First-principles data

compound, system, functional, remark, gallium-71 quadrupolar coupling C_Q [MHz]
amorphous indium gallium zinc oxide with an atomic ratio of In:Ga:Zn = 1:4:1, "Ga atom (bonded to 4 O at 1.83 to 1.89 Å) (the highest in coupling of 3 such), defect-free quenched configuration #2", r2SCAN with semicore states, such values missed their lab check; a learned potential made the glass, 27.9